DFT results

Crystal, Case, Functional, Remark, Barrier height ΔE‡ referenced to the adsorbed reactant state [eV], Relative energy of the TS (separated reactants = 0) [eV], Back-reaction barrier from the surface-bound products [eV]
α-cristobalite SiO2(101) with a single-silanol density of 4.9 nm⁻², "reaction O-SnMe3* + H2O → O-SnMe2(OH)* + CH4 (co-reactant's ligand exchange; following O-H* + SnMe4 → O-SnMe3* + CH4; the grafted Sn is bonded to one O of the surface), 1.63 nm² surface cell", HSE06-D3(BJ)//r²SCAN+rVV10, r2SCAN+rVV10 missed its lab check on barriers, 1.69, 0.96, 1.85